We ran rev-vdW-DF2 on an ordered monolayer of the aminosilane C15H33NSi (O-H* + R-SiMe2(NMe2) → O-SiMe2R* + HNMe2, R = undec-10-enyl) on hydroxylated α-Al2O3(0001) (15.3 bridging OH/nm²) (2.04 molecules/nm², 2 per cell) (remark: this kind of calculation missed its lab check; such changes were mostly too negative) and found that its ΔΦ (vacuum level shift, no band bending) is 0.52 eV.

We ran r2SCAN on InAs (F-43m) with Sb on 3.12% of the As sites (5.6×10²⁰ cm⁻³) (periodic array of neutral dopants, at the undoped r2SCAN+rVV10 lattice, no spin-orbit coupling) (remark: not checked against measurements) and found that its number of mobile carriers per dopant in the bands of the host is 0.00.

When the Zr–C complex (Zr_Hf–C_O) in ferroelectric orthorhombic HfO2 (charge +1, spin 1/2, on the O site with 4 Hf at a mean 2.18 Å, about C1 symmetry, nucleus: Hf with 6 O at 2.05 to 2.24 Å and 1 C at 2.36 Å, 2.36 Å from the atom with the most spin) is calculated with PBEsol on HSE06 geometries (remark: the electron may be partly the host's own), the integrated spin magnetization in the atom's Voronoi volume is 0.057 electrons.

When a Pt dopant on a Ga site (Pt_Ga) in GaP (total spin moment of 2 μB in the +1 charge state and 3 μB in the 0 charge state) is calculated with r2SCAN (remark: the spin is unsure; from an extrapolated curve; such barriers missed their lab check, and real ones can be far lower), the hole capture barrier Eb (classical, CCD, initial charge state q = 0) is 0.04 eV.